Computed values

Calculations on Sc2AlN3 (No. 12) (+0.75% shear, axes [010] and [100]) with r2SCAN+rVV10 yield a calculated smallest direct gap of 1.692 eV.
With rSCAN, we obtain for AlBN2 (No. 156) (-0.5% (0001) biaxial strain) a calculated smallest direct gap of 5.766 eV.
Calculations on AuAgCl6 (No. 148) (-1.5% (0001) biaxial strain, out-of-plane dimension fixed) with PBEsol+D3(BJ)-ATM yield a calculated smallest direct gap of 0.257 eV.
Calculations on CsRbLi2Hg2Se4 (No. 35) with HSE06 yield a calculated smallest direct gap of 2.981 eV.